Computed values

SCAN run on monoclinic SnCSi2O8 (C2, no. 5), (001) biaxial strain, ε = -1.5% (remark: doubtful) finished: direction-averaged hole mass mh (harmonic mean) = 3.572 m₀
DFT-PBE run on monoclinic Na6LiCuS4 (C2/m, no. 12) (remark: doubtful) finished: direction-averaged hole mass mh (harmonic mean) = 2.442 m₀
revTPSS run on monoclinic InGa2Al2Sb5 (Cm, no. 8) finished: direction-averaged hole mass mh (harmonic mean) = 0.101 m₀
DFT-r2SCAN run on monoclinic HfZr2SiO8 (C2/m, no. 12) finished: direction-averaged hole mass mh (harmonic mean) = 2.366 m₀